compound & symmetry & case & theory & remark & result & measured \\
\hline
rhombohedral LaAlH$_{6}$ & R-3m & ε$_{biax}$ = -0.5% in the (0001) plane & rSCAN & - & cell volume per atom 9 A^3/atom & - \\
cubic ScRuGe$_{2}$ & Fm-3m & - & r2SCAN+SOC & - & D(E) averaged from about 0.2 eV below to about 0.2 eV above E$_{F}$ 0.503 states/eV per atom; average Fermi velocity 4.545 10⁵ m/s & - \\
orthorhombic TiTaNbAl$_{9}$ & Fmm2 & under +4.5% shear between [001] and [010] & r²SCAN & - & D(E) averaged from about 0.4 eV below to about 0.4 eV above E$_{F}$ 0.254 states/eV per atom; strain energy 11.18 meV/atom; σ$_{shear}$ 5.107 GPa & - \\
monoclinic ordered Sn$_{0.5}$Ge$_{0.5}$O$_{2}$ & P2$_{1}$/c & ε$_{biax}$ = +1.5% in the (100) plane & GGA-PBE & - & cell volume per atom 11 A^3/atom & - \\
tetragonal Zr$_{2}$Ag & I4/mmm & +2% [100] uniaxial strain & LDA (VWN) & - & calculated E$_{gap}$ 0.0 eV & - \\
rhombohedral TiCrC$_{2}$ & R-3m & -1.2% [0001] uniaxial strain & GGA-PBEsol & - & cell volume per atom 9 A^3/atom & - \\
monoclinic Ge$_{3}$Si$_{2}$C & Cm & - & GGA-PBEsol & doubtful: the cell's symmetry or starting geometry may have kept it from a lower structure & D(E) averaged from about 0.4 eV below to about 0.4 eV above E$_{F}$ 0.110 states/eV per atom & - \\
beta-quartz silica & - & at 4 GPa & r²SCAN & - & lattice constant a 5.009 Å; lattice parameter c 5.514 Å; mass density 2.498 g/cm^3; mean nearest-neighbor separation 1.599 Å & SiO2 (β-quartz, P6222) at ambient pressure: density = 2.533 g/cm³; SiO2 (β-quartz, P6422) at ambient pressure: a = 5, c = 5.46 Å \\
cubic InS (indium monosulfide) & Fm-3m & - & PBE+D3 & - & compression modulus 61 GPa & - \\
tetragonal Sr$_{2}$HfTiO$_{6}$ & P4mm & - & SevenNet-0 (machine-learned potential) & without LO-TO splitting & highest Γ-point phonon frequency 752 cm^-1 & - \\
hexagonal HfS (hafnium monosulfide) & P6$_{3}$mc & - & GGA-PBE & - & enthalpy of formation -1.0 eV/atom & - \\
ScCrInC & P-6m2 & - & r²SCAN & - & magnetic moment 0.5 Bohr magnetons per atom & - \\
monoclinic AuB$_{3}$P$_{3}$ & Pm & - & PET-OMAD-S (machine-learned potential) & without LO-TO splitting & highest Γ-point phonon frequency 991 cm^-1 & - \\
orthorhombic In$_{2}$Ga$_{2}$N$_{3}$As & Pmm2 & ε$_{biax}$ = +0.5% in the (100) plane & GGA-PBEsol & - & lattice constant a 3.545 Å; b-axis lattice constant 7.104 Å; lattice parameter c 5.042 Å; mass density 6.356 g/cm^3; mean nearest-neighbor separation 2.115 Å; smallest first-neighbour distance of nitrogen 2.040 Å & - \\
tetragonal FeCo$_{2}$CSn & P4/mmm & - & SevenNet-0 (machine-learned potential) & - & cell volume per atom 12 A^3/atom & - \\
monoclinic Hf$_{3}$GeO$_{8}$ & Cm & - & r²SCAN & doubtful: it includes the strain energy of another functional's geometry & enthalpy of formation -3.3 eV/atom & - \\